Simulation summary

Formula & System & Functional & Remark & Result \\
\hline
dried non-crystalline SiO2 featuring exposed, strained Si sites and free OH groups at an areal density of 1.4 nm⁻² & reaction PH3 → PH2* + H* (opening one of the surface's Si-O bonds), supercell area 1.45 nm², p_gas = 10 Pa & transition-state theory on rev-vdW-DF2//r2SCAN+rVV10 & this method missed its lab check on sticking probabilities; one patch of a glass that a learned potential made; the slab has a lower form; with estimated vibrations & log10 of the rate constant from the adsorbed state in s⁻¹ at 250 °C 1.9 \\
amorphous Si3N4 with 4.3 NH2 and 4.3 NH per 100 Å² of surface & reaction [C2H3O2]* + Ru(EtCp)2 → EtCp* + [C2H3O2]Ru(EtCp) (Ru(EtCp)2 = bis(ethylcyclopentadienyl)ruthenium) at a full inhibitor layer of acetic acid (bound by AcOH + NH2* → C2H3O2* + NH3; 4.3 per nm²), less one molecule per cell,, supercell area 1.16 nm², p_gas = 10 Pa & transition-state theory on rev-vdW-DF2//r2SCAN+rVV10 & not checked against measurements; from a constrained structure, not a true saddle; its edge-sharing tetrahedra may be unusually reactive; one patch of a glass that a learned potential made; the slab has a lower form; with estimated vibrations & log10 of the rate constant from the adsorbed state in s⁻¹ at 250 °C -35.7 \\
amorphous Al2O3 with 7.2 OH/nm² & reaction [C2H5S]* + MoCl5 → Cl* + [C2H5S]MoCl4 at a full inhibitor layer of ethanethiol (bound by EtSH + OH* → C2H5S* + H2O; 4.5 per nm²), less one molecule per cell,, supercell area 1.11 nm², p_gas = 10 Pa & transition-state theory on HSE06-D3(BJ)//r2SCAN+rVV10 & not checked against measurements; from a constrained structure, not a true saddle; one patch of a glass that a learned potential made; the slab has a lower form; with estimated vibrations & log10 of the rate constant from the adsorbed state in s⁻¹ at 400 °C 6.2 \\
amorphous HfO2 with 6.7 OH per nm² & reaction MoCl5 → MoCl4* + Cl* at a full inhibitor layer of aniline (bound by aniline + OH* → C6H6N* + H2O; 4.2 per nm²), less one molecule per cell,, 1.19 nm² cell, gas at 10 Pa & transition-state theory on HSE06-D3(BJ)//r2SCAN+rVV10 & not checked against measurements; from a constrained structure, not a true saddle; one patch of a glass that a learned potential made; with estimated vibrations & log10 of the rate constant from the adsorbed state in s⁻¹ at 400 °C 9.7 \\